Computed values

crystal & system & functional & remark & negative base-10 logarithm of the acid dissociation constant at 25 °C \\
\hline
the aqueous equilibrium [Sn(C6H6O7)(OH)2(H2O)2] ⇌ [Sn(C6H5O7)(OH)2(H2O)]⁻ + H2O + H⁺ & ligand, in any protonation state: citrate & r2SCAN-D4/SMD//B3LYP-D4 with 12 explicit outer waters & the same calculation in ωB97M-V/SMD missed its lab check; the method's mean absolute error on like measurements is 2.6 log units & -1.1 \\
the aqueous equilibrium [Cd(H3SiO4)(H2O)5]⁺ ⇌ [Cd(H3SiO4)(OH)(H2O)4] + H⁺ & ligand, in any protonation state: silicate & r2SCAN-D4/SMD//B3LYP-D4 with no outer waters and a literature proton hydration energy & the same calculation in ωB97M-V/SMD missed its lab check; the method's mean absolute error on like measurements is 4.0 log units & 10.7 \\
the aqueous equilibrium [SnCl2(H2O)] ⇌ [SnCl2(OH)]⁻ + H⁺ & - & ωB97M-V/SMD//B3LYP-D4 with 12 explicit outer waters plus a DLPNO-CCSD(T) correction found without them & the same calculation in ωB97M-V/SMD missed its lab check; the method's mean absolute error on like measurements is 1.9 log units & 4.0 \\
equilibrium between [Ca(C$_3$H$_3$O$_4$)(H$_2$O)$_6$]⁺ + H$_2$O and [Ca(C$_3$H$_2$O$_4$)(H$_2$O)$_7$] + H⁺ in water & ligand, in any protonation state: malonate & LC-ωPBE-D3(BJ)/SMD//B3LYP-D4 with no outer waters and a literature proton hydration energy & the same calculation in ωB97M-V/SMD missed its lab check; the method's mean absolute error on like measurements is 4.1 log units & 10.0 \\